Crystal; Symmetry; System; Method; Remark; Result; expt.
w-BN; P63mc; C substituting for N, 1 in 18; MACE-MPA-0 (machine-learned potential); -; substitution energy 2.92 eV; -
TiTaC₂; No. 166; substitutional F on the C site, sublattice concentration 1/14; GGA-PBEsol; -; "lattice parameter along the a axis 3.105 Å; length of lattice vector c 15.19 Å; average nearest-neighbor distance at the 6-coordinate dopant site 2.356 Å; per-atom volume change ΔV/V0 1.254 %"; -
ordered GaTe₀.₅Se₀.₅; No. 186; free-standing 2D crystal, 3L; GLLB-SC; -; hole effective mass (harmonic mean over directions) 0.220 mₑ; -
TaWN2; P3m1; (11-20) surface, 7.7 Å film; GGA-PBE; -; DOS near EF (about ±0.2 eV) 0.416 states/eV per atom; -
Sn₄Ge₃(001) surface; No. 12; thickness t = 18.5 Å; r²SCAN; doubtful: it includes the strain energy of another functional's geometry; E_surf 0.25 J/m2; -
ZrPtSi₂; No. 26; -; GGA-PBEsol; -; "lattice parameter along the a axis 3.049 Å; lattice parameter b 6.920 Å; length of lattice vector c 6.140 Å; calculated density 8.778 g/cc; mean nearest-neighbor separation 2.548 Å; minimum distance between any two atoms 2.456 Å"; -
CdGeBrCl₅; -; free-standing 2D crystal; HSEsol; doubtful; electron affinity (EA) 4.70 eV; -
LiSi₂N₃; -; (110)-oriented film, about 9 Å thick, orientation given in the ordered crystal's axes, with silver in place of the outermost lithium; WC; -; electron affinity (EA) 2.84 eV; -
Ta2W3; Fmmm; (010) surface, 6.8 Å film; GGA-PBEsol; -; work function Φ 4.92 eV; -
BiBr₃; No. 162; -; PBE+D3(BJ); -; "lattice parameter along the a axis 7.134 Å; length of lattice vector c 6.416 Å; calculated density 5.269 g/cc; mean nearest-neighbor separation 2.889 Å; mean spacing of neighbouring layers 6.416 Å"; BiBr3 (P21/c): density = 5720 kg/m³ (298 K)
ordered CoGe₀.₂₅Si₀.₇₅; No. 146; substitutional Zn on the Co site (next to 6 Co, 1 Ge and 6 Si), sublattice concentration 1/16; GGA-PBEsol; doubtful; "net spin magnetisation per cell 0.375 μ_B; highest spin moment of any atom 0.033 μ_B"; -
InGa2Al2PAs4; Cm; -; GGA-PBE; -; volume per atom 24.1 Å3/atom; -
RuCuAl₄; No. 166; -; GGA-PBEsol; -; "lattice parameter along the a axis 4.079 Å; length of lattice vector c 20.27 Å"; -
ordered Mg₀.₅Cd₀.₅Te(112̄0) surface; No. 160; thickness t = 7.0 Å; LAK; -; electron affinity (EA) 3.39 eV; -
In₃Ga₂P₂As₃; No. 160; -; GGA-PBEsol; -; "modulus of rigidity (Hill average) 33.00 GPa; Hill-averaged Young's modulus 84.40 GPa; elastic stiffness constant C11 111.0 GPa; elastic stiffness constant C12 41.05 GPa; elastic stiffness constant C13 35.49 GPa; elastic stiffness constant C33 126.9 GPa"; -
LiMgPdSn-type VFeCoAl; -; -; GGA-PBEsol; -; "lattice parameter along the a axis 5.678 Å; calculated density 6.993 g/cc; mean nearest-neighbor separation 2.459 Å; minimum distance between any two atoms 2.459 Å"; -
Ge7Si5; P3m1; -; GGA-PBEsol; -; bulk modulus 80 GPa; -
Cu2As; P4/nmm; neutral Cu interstitial, 24-atom cell, Cu-rich; r²SCAN+rVV10; doubtful: it includes the strain energy of another functional's geometry; formation energy E_f 0.99 eV; -
Al₃InPAs₃; No. 6; -; r²SCAN; -; "calculated widest band gap in the vicinity of the Fermi level 1.779 eV; calculated energy of the lowest unoccupied state relative to the highest occupied state 1.779 eV"; -
Ag3In2BiO6; C2/m; -; GGA-PBEsol; -; calculated E_gap 1.83 eV; -
OsPAs; No. 31; substitutional Te on the As site, sublattice concentration 1/8; GGA-PBE; -; "lattice parameter along the a axis 3.036 Å; lattice parameter b 5.338 Å; length of lattice vector c 6.108 Å; average nearest-neighbor distance at the 4-coordinate dopant site 2.602 Å; per-atom volume change ΔV/V0 2.215 %"; -
SnCuO₂; No. 6; neutral missing Cu atom (site 2 of 3), pure-element reservoirs, 24-atom supercell; WC; doubtful: it includes the strain energy of another functional's geometry; formation energy E_f 1.35 eV; -
K₂PdCl₆(111) surface; No. 225; thickness t = 23.0 Å; LDA; -; calculated lowest direct bandgap 1.107 eV; -
ScGaZnO₄; No. 160; substitutional Pb on the Sc site, sublattice concentration 1/4; LDA; -; "calculated widest band gap in the vicinity of the Fermi level 0.895 eV; calculated energy of the lowest unoccupied state relative to the highest occupied state 0.000 eV"; -
MoPt2-type VPt2; Immm; -; r²SCAN; -; "DOS near EF (about ±0.2 eV) 0.670 states/eV per atom; average electron speed at the Fermi level 4.779 10⁵ m/s"; -
ordered Hf₀.₅Zr₀.₅O₂; No. 12; -; r²SCAN; -; volume per atom 14.2 Å3/atom; -
GeSe₂; -; free-standing 2D crystal; GGA-PBE; -; ionization potential (IP) 4.92 eV; -
PbSnS₂(101̄0) surface; No. 166; thickness t = 7.3 Å; GGA-PBE; -; "mean nearest-neighbor separation 2.689 Å; distance between the top and bottom atomic planes of the slab 6.467 Å; minimum distance between any two atoms 2.626 Å"; -
Pt4GeSi; C2/m; neutral Pt-on-Ge antisite, 24-atom cell, from the pure elements; vdW-DF-C09; doubtful: it includes the strain energy of another functional's geometry; formation energy E_f 2.50 eV; -
ZnIn2Se4; I-4; under +0.75% of biaxial strain in the (001) plane; GGA-PBEsol; -; "calculated widest band gap in the vicinity of the Fermi level 0.944 eV; calculated energy of the lowest unoccupied state relative to the highest occupied state 0.944 eV"; unstrained ZnIn2Se4 (defect chalcopyrite, I-4): band gap = 1.82 eV (298 K)
MoSi2-type Cr₂Al(100) surface; -; thickness t = 7.3 Å; r²SCAN; doubtful; DOS near EF (about ±0.2 eV) 1.044 states/eV per atom; -
KYSO; P2/m; -; GGA-PBEsol; -; "aggregate shear-wave velocity VS 3.330 km/s; Debye temperature derived from elastic moduli 394.1 K"; -